DFT results

1. BAs (boron arsenide) (space group F4̄3m, #216), biaxial tension, εxx = εyy, σzz = 0, z ⊥ (111): RPBE in-plane Cauchy stress (σ1 + σ2)/2 under 24% biaxial strain 23.2 GPa
2. LiTaO₃ (lithium tantalate) (space group R3c, #161), LiNbO₃-type phase, biaxial tension in (0001), εxx = εyy, σzz = 0, z normal to the plane: DFT (PBEsol) in-plane Cauchy stress (σ1 + σ2)/2 under 0.8% biaxial strain 1.82 GPa, in-plane Cauchy stress (σ1 + σ2)/2 under 2% biaxial strain 4.30 GPa, in-plane Cauchy stress (σ1 + σ2)/2 under 4% biaxial strain 7.77 GPa, in-plane Cauchy stress (σ1 + σ2)/2 under 6% biaxial strain 10.3 GPa